Computed values

- first intermediate along the aqueous F⁻-mediated breaking of the Si-Si bond in Si(OH)₃-SiF₃ (model cluster for silicon), 3 further explicit waters, etchant at 1 mol/L, associative path; at this point: adduct: B3LYP-D4/C-PCM silicon–silicon separation along the bond to the leaving group 2.420 Å, internuclear separation R(Si–F) of the new bond 1.721 Å, angle between the newly bound group and the leaving group at the reaction center 178 deg
- amorphous InZnO_x (In/Zn = 5/1), 12 Zn atoms, defect-free, melt-quenched sample 4: r²SCAN with semicore states (remark: such values missed their lab check; a learned potential made the glass) mean absolute ⁶⁷Zn quadrupolar coupling constant C_Q over all sites 24.1 MHz, mean abs(C_Q) of ⁶⁷Zn (8 sites, Zn–O CN = 4) 26.3 MHz, mean abs(C_Q) of ⁶⁷Zn (4 sites, Zn–O CN = 5) 19.8 MHz
- the reaction Hf(CH3O)(MeCp)2(CH3)(NH3)* → Hf(CH3O)(MeCp)2(CH3)(NH2)* + H* on Hf/N-terminated HfN(100): rev-vdW-DF2 (remark: this method puts whole depositions too far uphill) energy of reaction with all species adsorbed separately -0.23 eV
- amorphous 1:3:2 indium-gallium-zinc oxide, Zn atom (neighbours O at 1.95, 1.99 and 2.19 Å; H at 1.57 Å; nearest metal Ga at 2.84 Å; 1.57 Å from the defect) at an O vacancy holding one H (charge -1; as H on metal; the missing O was bonded to 2 Ga and 1 Zn; nearest metals Ga at 1.5 Å, Ga at 1.6 Å, Zn at 2.0 Å, Ga at 3.5 Å and Zn at 3.5 Å): LAK ΔSCF on r²SCAN geometries (remark: not checked against measurements; a learned potential made the glass; metals trap two of the electrons, and in HSE06 such forms are almost never as stable as charge +1; without the cell's charged background, about 0.2 eV higher per unit of positive charge) Zn 2p BE shift vs. mean Zn BE of the defect-free film -0.07 eV
- α-quartz SiO₂, substitutional Ge impurity at the Si site neighboring an interstitial K atom, charge 0, spin 1/2, about C1 symmetry, nucleus: O with 1 Si at 1.60 Å, 1 Ge at 1.86 Å and 1 K at 2.46 Å, 1.86 Å from the atom with the most spin: r²SCAN on HSE06 geometries (remark: this charge is never the stable one; in a test radical the isotropic part was over 25% off the all-electron value) ¹⁷O A_iso -52.7 MHz, ¹⁷O dipolar hyperfine coupling T (A∥ = a_iso + 2T) -6.83 MHz
- wurtzite ZnO [#186], substitutional Rh impurity at the Zn site, charge 0, spin 3/2, about C3v symmetry, nucleus: Zn with 4 O at 1.96 to 1.98 Å, 3.24 Å from the atom with the most spin, mean of 3 alike: DD-PBE0 on HSE06 geometries eQV_zz/h (⁶⁷Zn) 3.16 MHz, Voronoi atomic spin population ρ 0.003 electrons
- bare Si0.5Ge0.5(100), with buckled dimers (p(2×2)), surface Si atom (bonded to Si and Ge, and to 2 O of the adsorbate; 0.8 Å below the adsorbate-free surface's top heavy atom) beside reacted O2 (split into O (on Si) and O (on Ge and Si)), coverage 0.82 per nm²: r²SCAN ΔSCF on r²SCAN+rVV10 geometries (remark: one random arrangement of the alloy; other products may be lower) Si 2p3/2 binding energy (referenced to the vacuum level of the adsorbate-free surface, calibrated to one measured line) 105.60 eV, Si 2p3/2 chemical shift referenced to the substrate's own Si 2p3/2 line 1.39 eV, Si 2p3/2 XPS shift due to initial-state effects, measured from the substrate's own peak 0.85 eV, Si 2p3/2 core-level shift from the substrate line (final-state part only) 0.54 eV
- amorphous 2:1:2 indium-gallium-zinc oxide, O atom (bonded to 2 In and 1 Zn; 3.86 Å from the defect) at an O vacancy (charge +2; the missing O was bonded to 1 In, 1 Ga and 1 Zn; nearest metals Ga at 1.9 Å, Zn at 2.0 Å, In at 2.6 Å, Ga at 3.3 Å and Ga at 3.3 Å): r2SCAN (remark: not checked against measurements; a learned potential made the glass; includes a lasting rearrangement of the glass; without the cell's charged background, about 0.2 eV higher per unit of positive charge; with the core hole its sign may differ) initial-state O 1s binding energy relative to the average for oxygen in the defect-free film -0.12 eV, defect-induced initial-state shift in the O 1s binding energy of the same atom -0.24 eV